Computed values

Formula; Symmetry; System; Theory; Density of states within about 0.4 eV of the Fermi energy [states/eV per atom]
HfPtSe4; P-3m1; antimony replacing selenium (Sb_Se) (next to 3 Pt), 6.25% Sb doping; vdW-DF; 0.281
pyrite-type gold diantimonide; -; palladium replacing gold (Pd_Au), substituted fraction x = 1/8; PBE; 0.431